Computed values

When a surface Ge atom (bonded to H and 2 Ge, and to O of the adsorbate; level with the adsorbate-free surface's top heavy atom) beside reacted RuO4 (split into GeHO3Ru (with GeH from the slab, on Ge) and O (on Ge)) on H–Ge(100)(2×1) with one Ge–H bond per dimer atom (θ = 0.78 nm⁻²) is calculated with r2SCAN+rVV10 (remark: other products may be lower), the bond length Ge-H is 1.55 Å, the shortest bond length Ge-Ge is 2.41 Å, the longest bond length Ge-Ge is 2.44 Å and the bond length Ge-O (to the adsorbate) is 1.79 Å.